Calculated properties

We ran DFT-r2SCAN on Ag1 Cl4 Li1 Mg1 [Imma, orthorhombic] and found that its magnesium electric field gradient (Vzz) is -0.74 ×10²¹ V/m², its magnesium electric field gradient (EFG) asymmetry parameter is 0.60, its absolute value of eQV_zz/h at the magnesium nucleus is 3.55 MHz and its highest ν_NQR(Mg) is 1.00 MHz. When Ce1 Na8 O18 Si6 [R-3m, rhombohedral] is calculated with r2SCAN shifted to the HSE06 gap, the direct optical absorption onset E_onset at 1 μm⁻¹ is 4.10 eV, the computed E_onset − Eg is 0.16 eV, the direct optical absorption onset E_onset at 10 μm⁻¹ is 4.68 eV, the direct absorption coefficient at 589 nm is 0.00 per μm and the theoretical maximum power conversion efficiency of a 0.5 μm thick solar cell from direct absorption is 0.0 %.